MgZn<sub>3</sub>S<sub>4</sub> (space group P-43m, #215) by r²SCAN -> donor level depth E<sub>C</sub> − E<sub>D</sub> (hydrogenic model) 51.0 meV, effective Bohr radius of a hydrogenic donor 17.7 Å, static dielectric constant for point-charge screening 8.0
ZnAlSbTe (space group R3m) by r2SCAN+rVV10 -> G 24 GPa, E 61 GPa
MnZr<sub>27</sub>Te<sub>26</sub> (space group P-6m2, #187) by r²SCAN -> crystallographic density D<sub>x</sub> 7.41 g/cc, formation energy with respect to competing phases 53 meV/atom, energy of cohesion 4.95 eV atom⁻¹, DOS(E<sub>F</sub>) 0.17 per eV per atom
α-BaZn<sub>2</sub>As<sub>2</sub>(001) slab (space group Pnma, #62) by r²SCAN (remark: on (001), next to As, Ba and Zn) -> E<sub>ads</sub>(dissociated H<sub>2</sub>, adjacent fragments, r2SCAN) -0.30 eV
Ta<sub>2</sub>AuAl<sub>3</sub>(10-10) slab (space group P6<sub>3</sub>/mmc, #194) by r²SCAN -> specific surface energy 2.15 J/m^2
MnCoSn<sub>4</sub> (space group I422, #97) by r²SCAN -> formation energy of the most stable exchange antisite pair 0.20 eV
Ge<sub>2</sub>TeSe(10-14) slab (space group R-3m, #166) by r2SCAN+rVV10 (remark: the crystal distorts in a learned potential) -> semilocal electron affinity χ = E<sub>vac</sub> − E<sub>C</sub> 3.87 eV, semilocal IP 4.07 eV
Ta<sub>18</sub>AlGe<sub>11</sub>(001) slab (space group C2, #5) by r²SCAN -> specific surface energy 1.81 J/m^2
BaPt(10-10) slab (space group P6<sub>3</sub>/mmc, #194), sites: 1 by RPA, on RPBE's structures -> E<sub>ads</sub>(H) from the RPA -0.44 eV, CO adsorption energy (RPA) -1.52 eV, RPA adsorption energy of H relative to that of CO 1.09 eV
CuMg<sub>7</sub>Sc<sub>16</sub>O<sub>32</sub> (space group P-43m, #215) by r2SCAN0 -> calculated band-gap energy 4.74 eV
V6SiC3 (space group P21/m) by r²SCAN -> calculated band-gap energy 0.00 eV
MgBe<sub>8</sub>Cd<sub>7</sub>Ge<sub>16</sub>P<sub>32</sub> (space group I-4, #82) by r2SCANh -> formation enthalpy -0.24 eV atom⁻¹
AuCd3 (space group P63cm) by r2SCAN+rVV10 -> crystallographic density D<sub>x</sub> 10.88 g/cc, formation energy with respect to competing phases -22 meV/atom, energy of cohesion 2.11 eV atom⁻¹, DOS(E<sub>F</sub>) 0.20 per eV per atom [experiment: density = 10.88 g/cm³ (Cu3P type, X-ray density, X-ray diffraction)]
Nd<sub>5</sub>GeS<sub>4</sub> (space group I4/m, #87) by r2SCAN+rVV10 -> crystallographic density D<sub>x</sub> 6.25 g/cc, formation energy with respect to competing phases 1 meV/atom, DOS(E<sub>F</sub>) 0.36 per eV per atom
NaBaYF<sub>6</sub> (space group P3, #143) by r²SCAN -> E<sub>ST</sub>(h⁺) 1.73 eV, self-trapped hole level depth 4.45 eV
PbPtSe (space group P2<sub>1</sub>3, #198) by r²SCAN -> net magnetization 0.00 Bohr magnetons per atom
magnesium carbodiimide (space group R-3m, #166) by r²SCAN -> energy separation to the next conduction band at the CBM 3.37 eV, smallest separation ΔE<sub>min</sub> to the next band for near-edge hole states 0.00 eV, lowest hole effective mass in any crystal direction 1.42 m0, hole effective mass in the heaviest direction 1.68 m0, magnitude of the exchange splitting of the valence band edge 0.00 eV, splitting between the top two valence bands at the VBM 0.00 eV
MgGeTeO<sub>6</sub> (space group P4<sub>2</sub>nm, #102) by HSE -> calculated band-gap energy 3.16 eV
SmCoAsO (space group P4/nmm, #129) by r²SCAN -> crystallographic density D<sub>x</sub> 7.78 g/cc, formation energy with respect to competing phases -27 meV/atom, DOS(E<sub>F</sub>) 0.23 per eV per atom
Cu<sub>2</sub>ZnGeTe<sub>2</sub>S<sub>2</sub> (space group P1, #1) by HSE -> calculated band-gap energy 1.13 eV
CaPdTeO<sub>6</sub> (space group P-31c, #163) by r²SCAN -> G 56 GPa, E 145 GPa
Rb<sub>2</sub>NaSmF<sub>6</sub> (space group Fm-3m, #225) by r²SCAN -> G 20 GPa, E 52 GPa
LiAgTiF6 (space group P-31c) by r²SCAN -> atomic volume 13.2 Å3/atom
La<sub>2</sub>InBi<sub>4</sub> (space group P-4m2, #115) by r2SCAN+rVV10 -> atomic volume 32.7 Å3/atom
CdTi(BO3)2 (space group R-3), neutral O vacancy, O-rich by r²SCAN -> formation energy E<sub>f</sub> 6.09 eV
Zn<sub>2</sub>GeTe<sub>4</sub> (space group I-4, #82) by the study of doping limits (r2SCAN, against HSE06's band edges) -> p-type dopability limit above the valence band edge 0.10 eV, n-type doping limit below the conduction band minimum 0.04 eV
Ga<sub>2</sub>AlSb<sub>3</sub> (space group I-4m2, #119) by HSE -> calculated band-gap energy 1.12 eV
CuCd<sub>2</sub>AlS<sub>4</sub>(101) slab (space group I-42m, #121) by r²SCAN -> VBM depth below vacuum 5.56 eV
MgHgTe<sub>2</sub> (space group R3m, #160) by HSEsol -> net magnetization 0.00 Bohr magnetons per atom
BaGa<sub>2</sub>Ge<sub>2</sub>O<sub>8</sub> (space group C2/c, #15) by r²SCAN -> formation enthalpy -2.20 eV atom⁻¹
rutile vanadium(IV) oxide (space group P4<sub>2</sub>/mnm, #136) by r²SCAN -> G 121 GPa, E 312 GPa
SnHgCu2Te4 (space group I-42m) by r2SCAN+rVV10 -> surface energy γ of the lowest-energy face in its most stable termination 0.39 J/m^2